DFT results

* Ge (germanium), complex formed by a monovacancy and a substitutional Ga dopant (V_{Ge}–Ga_{Ge}), at the measured lattice, charge 0, spin 1/2, about Cs symmetry, nucleus: Ge with 4 Ge at 2.45 to 2.47 Å, 4.15 Å from the atom with the most spin: PBEsol on HSE06 geometries (remark: sensitive to the k-mesh; rough, as it's sensitive to the k-mesh; the isotropic part lacks core polarization) a_iso(⁷³Ge) -12.2 MHz, b(⁷³Ge) (hyperfine tensor with A∥ = a + 2b) -1.25 MHz